formula & symmetry & system & method & remark & result \\
\hline
InMo$_3$S$_3$ & P6$_3$/m, No. 176 & neutral In$_{\mathrm{i}}$ center, periodic cell with 28 atoms & LDA & doubtful & net spin magnetization integrated over the cell 0.000 μ_B; largest local magnetic moment (spin contribution) 0.000 μ_B \\
Al$_5$As$_4$In$_2$P$_3$ & P1, No. 1 & neutral V$_{\mathrm{In}}$ center (next to 1 As and 3 P), periodic cell with 42 atoms & PBEsol & - & net spin magnetization integrated over the cell 0.972 μ_B; largest local magnetic moment (spin contribution) 0.284 μ_B \\
nickel perrhenate (NiRe$_2$O$_8$) & P-3m1, No. 164 & neutral Ni$_{\mathrm{Re}}$ center, periodic cell with 33 atoms & r2SCAN+rVV10 & - & net spin magnetization integrated over the cell 7 μ_B; largest local magnetic moment (spin contribution) 1.704 μ_B \\
CoO$_6$Sc$_2$Sn & R3, No. 146 & N$_{\mathrm{O}}$ center (site 1 of 2), 1 in every 24 substituted & r2SCAN & doubtful: two programs disagree under PBEsol & net spin magnetization integrated over the cell 13 μ_B \\
zinc-blende InSb & F-43m & neutral Sb vacancy, 32-atom cell & r2SCAN & doubtful & net spin magnetization integrated over the cell 0.317 μ_B; largest local magnetic moment (spin contribution) 0.021 μ_B \\
Ba2RuH6 & Fm-3m & neutral Ru vacancy, 36-atom cell & r2SCAN+SOC & - & net spin magnetization integrated over the cell 1.962 μ_B; largest local magnetic moment (spin contribution) 0.587 μ_B; magnitude of the largest atomic orbital magnetic moment 0.339 μ_B \\
thortveitite-type scandium pyrogermanate & - & Li$_{\mathrm{Ge}}$ center, doped with 25% lithium & PBEsol & - & net spin magnetization integrated over the cell 3 μ_B; largest local magnetic moment (spin contribution) 0.709 μ_B \\
SnSb2Te4 & R-3m & Pt substituting for Sn, 1 in 4 & PBEsol & doubtful & net spin magnetization integrated over the cell 0.000 μ_B; largest local magnetic moment (spin contribution) 0.000 μ_B \\
O$_8$Si$_3$Ti & P3, No. 143 & N$_{\mathrm{O}}$ center (site 3 of 4), 1 in every 24 substituted & PBEsol & - & net spin magnetization integrated over the cell 1 μ_B; largest local magnetic moment (spin contribution) 0.549 μ_B \\
rubidium tetracyanoborate (RbBC$_4$N$_4$) & I4$_1$/a, No. 88 & Ge$_{\mathrm{B}}$ center, 1 in every 4 substituted & PBEsol & - & net spin magnetization integrated over the cell 1 μ_B \\
Al$_4$As$_3$P & I-42m, No. 121 & neutral Al$_{\mathrm{As}}$ center (site 2 of 2), periodic cell with 64 atoms & DD-r2SCANH & - & net spin magnetization integrated over the cell 2 μ_B; largest local magnetic moment (spin contribution) 0.216 μ_B \\
Nb$_2$O$_{11}$SrV$_2$ & Cm, No. 8 & Zr$_{\mathrm{V}}$ center (site 1 of 2), 1 in every 4 substituted & PBEsol & - & net spin magnetization integrated over the cell 0.999 μ_B; largest local magnetic moment (spin contribution) 0.381 μ_B \\
MgPdF6 & R-3 & Na substituting for Mg, 1 in 4 & BEEF-vdW & - & net spin magnetization integrated over the cell 1 μ_B; largest local magnetic moment (spin contribution) 0.125 μ_B \\
As$_5$Ga$_4$In$_2$P & P3m1, No. 156 & Pb$_{\mathrm{In}}$ center (next to 1 As and 3 P), 1 in every 8 substituted & r2SCAN & doubtful: the moment doesn't fit the electron count, so bands are partly filled on this k-mesh & net spin magnetization integrated over the cell 0.556 μ_B; largest local magnetic moment (spin contribution) 0.081 μ_B \\
GaLa$_3$MnS$_7$ & P6$_3$, No. 173 & As$_{\mathrm{S}}$ center (site 1 of 3), 1 in every 14 substituted & BEEF-vdW & not the ground state & net spin magnetization integrated over the cell 9 μ_B; largest local magnetic moment (spin contribution) 4.084 μ_B \\
Ba$_2$CrNbO$_6$ & Fm-3m, No. 225 & neutral V$_{\mathrm{Ba}}$ center, periodic cell with 40 atoms & LDA+U & not the ground state & net spin magnetization integrated over the cell 10 μ_B; largest local magnetic moment (spin contribution) 2.513 μ_B \\